Crystal & Space group & System & Theory & Remark & Highest phonon wavenumber at q = 0 (without LO–TO splitting) [1/cm] \\
\hline
Pt$_2$Al$_3$ & P-3m1 & - & DFT (LDA) & without LO-TO splitting & 364 \\
Sn$_7$S$_2$Se$_2$Te$_3$ & C2/m & at the lattice parameters of Pb$_7$S$_2$Se$_2$Te$_3$ & PET-OMAD-S (machine-learned potential) & without LO-TO splitting & 158 \\
Bi$_4$Se$_3$ & R-3m & at the lattice parameters of Sb$_4$Se$_3$ & rVV10 & without LO-TO splitting & 170 \\
ordered Sr$_{0.5}$Ca$_{0.5}$RuSi$_{0.25}$Ge$_{0.75}$ & I4mm & (001) biaxial strain, ε = +1.6% & DFT (r2SCAN) & without LO-TO splitting & 353 \\
MgAl$_3$ & I4/mmm & at the lattice parameters of VAl$_3$ & hybrid DFT (HSE06) & without LO-TO splitting & 416 \\
HfPd2P2 & P-3m1 & - & PET-OMat-S (machine-learned potential) & without LO-TO splitting & 318 \\
CuGeAsTe & R3m & - & DFT (LDA) & without LO-TO splitting & 253 \\
ordered CdS$_{0.75}$Te$_{0.25}$ & Cm & - & Stillinger-Weber (force field) & without LO-TO splitting & 367 \\
Hf$_2$TiS$_5$Se & Cm & - & rVV10 & without LO-TO splitting & 326 \\
NaSrCaInBr$_6$ & R3 & - & DFT-PBEsol & without LO-TO splitting & 188 \\
CaCuGa2Si & Imm2 & - & PET-OMat-S (machine-learned potential) & without LO-TO splitting & 345 \\
orthorhombic antimony(III) sulfide & - & +4.5% biaxial strain in (001), no Poisson relaxation & r²SCAN+D3(BJ) & without LO-TO splitting & 344 \\
Ni$_5$Al$_3$ & Cmmm & - & DFT-PBEsol & without LO-TO splitting & 405 \\
CdBeSeTe & P3m1 & - & DFT-PBEsol & without LO-TO splitting & 526 \\
LiAgS & Cmme & - & DFT-PBEsol & without LO-TO splitting & 388 \\
Ni$_2$CuAl & I4/mmm & (001) biaxial strain, ε = +1% & PET-OMat-S (machine-learned potential) & without LO-TO splitting & 321 \\
La$_2$Rh & Fm-3m & - & hybrid DFT (HSE06) & without LO-TO splitting & 92 \\
YTiIr$_2$ & P4/mmm & - & DFT-PBEsol & without LO-TO splitting & 308 \\
scheelite hafnium germanate & - & uniaxial strain ε = -1.2% along [100] & DFT (r2SCAN) & without LO-TO splitting & 808 \\
NiSn & P2$_1$3 & - & DFT-PBEsol & without LO-TO splitting & 195 \\
D022 VPd$_3$ & - & (001) biaxial strain, ε = +1% & MACE-MPA-0 (machine-learned potential) & without LO-TO splitting & 189 \\
CaMnF6 & R-3 & -4.5% uniaxial strain along [0001] & DFT-PBEsol & without LO-TO splitting & 632 \\
Fe4Al3Ge & P4/mmm & - & hybrid DFT (HSE06) & doubtful: it relaxed to a cell whose proportions differ from the given one's by over 8%; without LO-TO splitting & 381 \\
LiBaInSb$_2$ & I-4m2 & - & DFT-PBEsol & without LO-TO splitting & 286 \\
ordered In$_{0.75}$Al$_{0.25}$P$_{0.5}$As$_{0.5}$ & C2 & - & SevenNet-0 (machine-learned potential) & without LO-TO splitting & 370 \\
CaMgAu$_2$Sn & I-4m2 & at the lattice parameters of SrMgAu$_2$Sn & hybrid DFT (HSE06) & without LO-TO splitting & 214 \\
LiAg$_2$SbS$_4$ & I-4 & ε = +1% along [110], all other strain components zero & hybrid DFT (HSE06) & without LO-TO splitting & 364 \\
Al$_3$N$_2$P & I-4m2 & - & DFT (LDA) & without LO-TO splitting & 665 \\
ordered In$_{0.2}$Ga$_{0.8}$P$_{0.2}$As$_{0.8}$ & R3m & at a pressure of 3 GPa & GFN1-xTB (tight binding) & without LO-TO splitting & 348 \\
ordered In$_{0.5}$Al$_{0.5}$BP$_2$ & Pmm2 & at a pressure of 2.5 GPa & DFT-PBEsol & without LO-TO splitting & 665 \\
RuCo$_2$Ag & P3m1 & at a pressure of 9 GPa & DFT (r2SCAN) & without LO-TO splitting & 326 \\
ordered Mg$_{0.5}$Zn$_{0.5}$S$_{0.75}$Te$_{0.25}$ & R3m & (0001) biaxial strain, ε = +1.5% & hybrid DFT (HSE06) & without LO-TO splitting & 389 \\